Simulation summary

## t-ZrO2, Y-for-Zr substitution
DFT-r2SCAN results
remark: this charge state isn't settled
minimum Y–O interatomic distance in charge state +1: 2.18 Å
Y displacement from the ideal lattice site, charge state +1: 0.08 Å

## AuCu3-type YSn3 (space group Pm-3m), single-crystalline, (111) top surface, I ∥ [10-1], specularity parameter p = 0 at all surfaces
r2SCAN + a Boltzmann size-effect model results
remark: not checked against measurements; its bulk resistivity comes from a calculation that missed its lab check; the phonons aren't converged
resistivity at 295 K for a film thickness of 5 nm: 35.8 uOhm cm
resistivity at 295 K for a film thickness of 10 nm: 31.8 uOhm cm
resistivity at 295 K for a film thickness of 20 nm: 29.8 uOhm cm

## InGaZnO4 in the amorphous phase, O atom (neighbours Zn at 1.89 Å (which has 4 O), Zn at 1.91 Å (3 O), In at 2.07 Å (5 O); 2.46 Å from the defect) at an O vacancy (charge 0; the missing O was bonded to 1 In, 1 Ga and 1 Zn; nearest metals In at 1.4 Å, Ga at 1.6 Å, Zn at 2.3 Å, Zn at 2.8 Å and Zn at 3.0 Å)
r2SCAN with half a core hole results
remark: such values missed their lab check; a learned potential made the glass
O K-edge XAS onset shift vs. the same atom in the defect-free structure: 0.06 eV
ΔE_centroid (O K-edge XAS, relative to the same atom without the defect): -0.42 eV

## diamond cubic Si, defect pair of an interstitial F atom and an Au substitutional, charge 0, spin 1, about Cs symmetry, nucleus: Si with 3 Si at 2.33 to 2.34 Å and 1 Au at 2.43 Å, with the most spin, mean of 3 alike
DFT-HSE06 results
remark: the ground state is unsure
net spin within the atom's Voronoi cell: 0.291 electrons
s contribution to the site's PAW-sphere spin magnetisation: 0.013 electrons
p-orbital spin population in the atom's PAW sphere: 0.108 electrons
d-projected spin magnetization within the atom's PAW sphere: 0.003 electrons

## freestanding (001)-oriented monoclinic Hf0.5Zr0.5O2 (P21/c) thin film with a thickness of 4 cation layers, Hf planes alternating with Zr planes, no capping or adsorbates
r2SCAN+rVV10 results
remark: not checked against measurements
average bond distance in metal layer 1 counting from the face with the higher vacuum energy: 2.056 Å
average bond distance in metal layer 2 counting from the face with the higher vacuum energy: 2.114 Å
average bond distance in metal layer 3 counting from the face with the higher vacuum energy: 2.112 Å
average bond distance in metal layer 4 counting from the face with the higher vacuum energy: 2.057 Å

## surface decomposition of CH3C(O)CHC(CH2)O* to CH3C(O)CHC(CH)O* + H* on the Si termination of CoSi2(111)
optB88-vdW//rev-vdW-DF2 results
remark: the same calculation in rev-vdW-DF2 missed its lab check; the surface itself rearranges
activation energy from the adsorbed reactant: 0.91 eV

## the gas-phase dissociative electron attachment e⁻ + Ga(OH) → Ga⁻ + OH
r2SCAN-D4//ωB97X-D3(BJ) results
remark: not checked against measurements; an atom's spin-orbit lowering may be too small
thermodynamic threshold (T = 0 K): 4.20 eV

## gaseous Pt(acac)2⁻, doublet, anion of: bis(acetylacetonato)platinum
ωB97X-D3(BJ) results
shortest center-to-ligand Pt-O distance: 1.972 Å
longest center-to-ligand Pt–O distance: 2.030 Å
smallest O–Pt–O valence angle: 85 degrees
largest O–Pt–O bond angle: 178 degrees

## the reaction MoO(NH)(OH)Cl2* → MoO(NH)Cl2* + OH* on Mo/N-terminated β-Mo2N(001)
optB88-vdW//rev-vdW-DF2 results
remark: the same calculation in rev-vdW-DF2 missed its lab check
activation energy from the adsorbed reactant: 0.59 eV

## dissociation of adsorbed CH2CHCH(CH2)O into adsorbed CH2CH(O)CHCH and H on Ir(111)
harmonic transition-state theory on r2SCAN+rVV10//rev-vdW-DF2 results
remark: the same calculation in rev-vdW-DF2 missed its lab check on barriers
decadic logarithm of the forward rate coefficient in s⁻¹ at 200 °C: 8.8
decadic logarithm of the forward rate coefficient in s⁻¹ at 300 °C: 9.6
decadic logarithm of the forward rate coefficient in s⁻¹ at 400 °C: 10.1
log10 of the backward rate constant in site⁻¹ s⁻¹ at 300 °C and unit coverages: 7.5

## reaction Al(Me-amd)(CH3)2* → Al(Me-amd)(CH3)* + CH3* on Al-terminated RuAl(100), Me-amd: N,N'-dimethylacetamidinate
optB88-vdW//rev-vdW-DF2 results
remark: the same calculation in rev-vdW-DF2 missed its lab check
activation energy from the adsorbed reactant: 0.93 eV
transition-state level on the energy profile, with the gas-phase reactant as zero: -1.01 eV

## the gas-phase dissociative ionization e⁻ + dmae → (CH3)2NCH2CH2⁺ (rearranged) + O + 2 e⁻, parent molecule: 2-dimethylaminoethoxyl radical
r2SCAN-D4//ωB97X-D3(BJ) results
remark: not checked against measurements
thermodynamic threshold (T = 0 K): 9.02 eV

## Cu/Cu via interface, fcc (111) on both sides, with 3 S atoms/nm² at the interface, listed from the bottom up, close-packed rows parallel, the two leads twinned
DFT-r2SCAN results
remark: an idealized interface
net charge per unit area of the S from Bader analysis: -2.3 e/nm²

## aqueous cleavage of the Si-O bond of Si(OSiH3)(OH)2-OSiH3 (a cluster model of SiO2) by water (helped by acetic acid), microsolvated by 3 extra waters, 1 mol/L etchant, associative route
ωB97M-V/C-PCM//B3LYP-D4 results
remark: this method missed its lab check
Gibbs free energy barrier at 25 °C (largest rise from the reactants or any preceding minimum): 90.5 kJ/mol
log10(k_Eyring/s⁻¹) per bond at 25 °C with 1 mol/L etchant: -3.1

## amorphous In-Ga-Zn-O (In:Ga:Zn = 10:1:1), Zn atom (neighbours O at 2.00, 2.02, 2.03, 2.10 and 2.17 Å; H at 1.83 Å; nearest metal Ga at 2.75 Å; 1.83 Å from the defect) at interstitial H (charge 0; as H on metal; nearest metals Zn at 1.8 Å, In at 2.4 Å, Ga at 2.7 Å, In at 3.0 Å and Ga at 3.1 Å)
LAK on r2SCAN geometries results
remark: a learned potential made the glass; this form is never the stable one in HSE06
atomic s spin population ρ_s in the PAW sphere: -0.007 electrons
p-orbital spin population in the atom's PAW sphere: -0.002 electrons
local d spin magnetization in the PAW sphere: 0.057 electrons

## pair of neutral Cr and Ni atoms in vacuum, sign convention: + for a positive Ni end, state: lowest found
scalar-relativistic r2SCAN results
dipole moment function μ(R) at R = 2 Å: -1.63 D

## dried amorphous SiO2 surface with strained, exposed Si and a free OH density of 1.4 nm⁻², C atom (bonded to 3 H and C; one of 2 alike) of intact adsorbed AlMe2(OiPr), 0.69 nm⁻² coverage
HSE06 ΔSCF on r2SCAN+rVV10 geometries results
remark: its lab check passed, but had no case like this; one small patch, and a learned potential made the glass; the surface is metastable, as it has a lower form; at best metastable, as a reacted form is lower
C 1s binding energy (referenced to the vacuum level of the adsorbate-free surface, calibrated to one measured line): 290.92 eV

## wurtzite CdSe, In-for-Cd substitution
r2SCAN+rVV10 with HSE06 band edges + a hydrogenic model with r2SCAN's band mass results
remark: spin-orbit coupling matters here, and is left out; this method missed its lab check
trap level E_t − E_v (+/0): 1.57 eV
trap depth E_c − E_t (+/0): 0.02 eV

## a 6-atom Au cluster on bare wurtzite ZnO(10-10), lowest flat-lying form
r2SCAN+rVV10 results
shortest Au-Au internuclear distance in the cluster: 2.53 Å
closest contact with a surface O atom: 2.14 Å
sum of the Bader charges of the cluster atoms: -0.11 e
net Hirshfeld spin moment of the cluster: 0.0 μB
E_adh, frozen free-cluster reference (positive = bound): 6.95 eV

## Al substituting for Hf at the 180° domain wall on (010) in ferroelectric orthorhombic (Pca2_1) Hf0.5Zr0.5O2, with the tetragonal pattern reversed and the polar layers in register, which is locally Pbca, cations ordered in planes that alternate along c, at +1% biaxial strain across the polar axis, charge -1, defect at (0, 0, 0) of the non-polar parent's cell, one defect per 53 Å² of wall, wall moving with oxygen crossing the cation plane
r2SCAN on r2SCAN+rVV10 geometries results
remark: not checked against measurements; uncorrected for its images' field, which can attract the wall
barrier to the wall stepping through the defect in the more favourable direction: 0.665 eV
activation energy of the single wall step that crosses the defect, taken in the harder direction: 0.976 eV
highest overall energy barrier for domain-wall motion past the defect in the easier direction: 1.173 eV
overall energy barrier for the domain wall to pass the defect, harder direction: 1.174 eV

## NH2/NH-terminated β-Si3N4(0001) (6.0 NH2/nm², 6.0 NH/nm²), etch step (*N)2GeF2 + H2O(g) → (*N)GeF2(OH) + *NH (H2O breaking the Ge-N back bond; once the site has reacted with 1 HF; Ge in place of the reacting Si atom; the site also has a dative bond to *NH2), in-plane cell area of 1.50 nm²
r2SCAN+rVV10 results
outward dipole moment of the cell with the products adsorbed, relative to the unreacted surface: -0.27 e Å

## amorphous InGaZn4O7 with an amorphous HfO2 overlayer, Hf atom (bonded to 6 O at 1.98 to 2.20 Å; 1.7 Å into the amorphous HfO2 from the interface) in a stack
HSE06 ΔSCF results
remark: atoms' shifts narrowly missed their lab check; one small model of the interface; the frozen core made Hf's shifts 21% too large in test molecules
hafnium 4f binding energy minus its average over the interior of the amorphous HfO2 layer: -0.08 eV

## TiN(001)/m-HfO2(010)/TiN(001) stack, Hf atom (bonded to 5 O at 2.06 to 2.28 Å, 1 F at 2.10 Å and 1 N at 2.45 Å; bonded to the added F; 2.6 Å into the monoclinic HfO2(010) from the electrode's outer plane) at F on O's site (2.1 Å into the monoclinic HfO2(010) from the electrode's outer plane) in a stack
PBEsol ΔSCF on r2SCAN geometries results
remark: atoms' shifts narrowly missed their lab check; one small model of the interface; the stack has a lower, rebuilt form; includes a wider rearrangement of the stack; atoms move off their sites; a final state screened by an electron from the metal, up to 1 eV under the poorly screened one; the oxide's binding energies are probably too high
Hf 4f binding-energy shift from gaseous HfF4 (Fermi-level reference for the solid, vacuum-level reference for the gas): -8.11 eV

## second saddle point on the path by which HF and H3O⁺ together cleave the Si–O bond of the SiO2 model compound Si(OH)3-OSi(OH)F2 in water, 3 further explicit waters, etchant at 1 mol/L, its parts already together, associative path; at this point: H transfer
B3LYP-D4/C-PCM results
r(Si–O_leaving): 1.711 Å
magnitude of the imaginary frequency ν‡: 160 cm⁻¹

## the gas-phase dissociative electron attachment e⁻ + CF3CH2CH3 → CF3CH2 + CH3⁻, parent molecule: 1,1,1-trifluoropropane
CCSD(T)//ωB97X-D3(BJ) results
remark: not checked against measurements
thermodynamic threshold (T = 0 K): 3.92 eV

## α-Al2O3 (0001) (hydroxylated, bridging OH: 15.3 nm⁻²), Ti atom (in C9H21O3Ti; bonded to 3 O, and to 3 O of the surface) of the adsorbed product of the step O-H* + Ti(OiPr)4 → O-Ti(OiPr)3* + iPrOH, 0.73 nm⁻² coverage
PBEsol ΔSCF on r2SCAN+rVV10 geometries results
remark: its lab check passed, but had no case like this; its calibration, in a metal, may not carry over; the product may have lower forms; less sure for a transition metal in a compound
Ti 2p3/2 binding energy (referenced to the vacuum level of the adsorbate-free surface, calibrated to one measured line): 460.94 eV

## perovskite compound LaScO3, Pnma phase, (110) film biaxially strained by +2%
r2SCAN+rVV10 results
remark: not checked against measurements
fraction of O character at the top of the valence band: 0.94
Sc weight at the conduction band minimum (CBM): 0.58
La weight at the conduction band minimum (CBM): 0.38

## gas-phase reaction ZnHF → Zn + HF
r2SCAN-D4//PBE0-D3(BJ) results
remark: not checked against measurements
reaction enthalpy at 298 K: 86.8 kJ/mol

## h-BN, Hf-for-B substitution
DFT-HSE06 results
remark: this method missed its lab check on levels
full width at half maximum of the emission band at room temperature for hole capture at charge 0: 0.74 eV

## Cu2O(100) with 5.6 bridging OH per nm² (a model of copper's native oxide), carrying the product of O-H* + RuO4 → O-RuO3(OH)*, reaction RuO3(OH)* + H2 → RuHO3* + H2O, lateral cell area 1.43 nm², under 10 Pa of gas
transition-state theory on HSE06-D3(BJ)//r2SCAN+rVV10 results
remark: not checked against measurements; a higher saddle may lie on the way; a lower path may exist; a spin crossing wasn't calculated; its electronic state is in doubt; the precursor's own reaction is doubtful; with estimated vibrations
log₁₀ of the net reaction rate per surface site (s⁻¹) at 150 °C, side reactions ignored: -12.5
log₁₀ of the net reaction rate per surface site (s⁻¹) at 250 °C, side reactions ignored: -9.6
log₁₀ of the net reaction rate per surface site (s⁻¹) at 350 °C, side reactions ignored: -7.6
log₁₀ of the net reaction rate per surface site (s⁻¹) at 450 °C, side reactions ignored: -6.1

## pair of neutral Al and Cd atoms in vacuum, most stable electronic state found within the spin-unrestricted approach
scalar-relativistic r2SCAN results
number of unpaired electrons (n_α − n_β) at r = 0.2 Å: 1
number of unpaired electrons (n_α − n_β) at r = 0.25 Å: 1
number of unpaired electrons (n_α − n_β) at r = 0.3 Å: 1
number of unpaired electrons (n_α − n_β) at r = 0.35 Å: 1
number of unpaired electrons (n_α − n_β) at r = 0.4 Å: 1
number of unpaired electrons (n_α − n_β) at r = 0.45 Å: 1

## a free-standing (011) film of 5 cation layers cut from monoclinic (P21/c) HfO2, bare
r2SCAN+rVV10 results
remark: not checked against measurements
size of the in-plane polar shift between the cation and anion sublattices in the middle of the film: 0.027 Å
absolute value of the out-of-plane polar displacement u_OOP (cations relative to anions, slab centre): 0.014 Å